r2SCAN meta-GGA predicts that TlCuPdF5 (space group Imma) has a net magnetization of 0.00 μ_B/atom. r2SCAN+rVV10 shifted to the HSE06 gap predicts that Sc3SeBr4Cl3 (space group P3m1) has a long-wavelength refractive index of 2.04, an electronic dielectric constant of 4.17, an index of refraction n for 589 nm light of 2.13, a zero-frequency electronic birefringence Δn(0) of 0.091, an optical anisotropy Δn (589 nm) of 0.116 and an Abbe value of 15.